First-principles data

With r²SCAN ΔSCF on r²SCAN+rVV10 geometries, we obtain for a Zr atom (in C4H11N2Zr; bonded to 2 N and C, and to 2 O of the surface) of the adsorbed product of the step O-Zr(NMe2)3* → O-Zr(NMe2)(NMeCH2)* + HNMe2 (earlier: Zr(NMe2)4 binds at O-H and loses NMe2 as HNMe2) on hydroxylated (-111) surface of monoclinic ZrO2 with 4.5 bridging OH groups per nm² (coverage 0.75 × 10¹⁴ cm⁻²) (remark: its lab check passed, but had no case like this; its calibration, in a metal, may not carry over; the product may have lower forms; less sure for a transition metal in a compound) a core-level Zr 3d5/2 binding energy (from the vacuum level of the adsorbate-free surface, calibrated to one measured line) of 185.01 eV.